Calculated properties

Calculations on tetragonal Ga2BiSb (P-4m2, #115) (P-4m2 order with 33% unlike pairs) with r2SCAN meta-GGA yield a relative energy taking the P-4m2 atomic ordering with 17% unlike-species pairs as zero of 0.621 meV/atom.